Computed values

r²SCAN+rVV10 run on rhombohedral Bi2Te3 in R-3m, H on Te's site, on the 6c site with 3 Bi + 2 Te neighbours at a mean 3.36 Å finished: distance from the H atom to its nearest neighbour, Bi (charge +1) = 1.90 Å, displacement of the H atom from the lattice site (charge +1) = 1.15 Å, distance from the H atom to its nearest neighbour, Bi (charge -3) = 1.84 Å, displacement of the H atom from the lattice site (charge -3) = 1.49 Å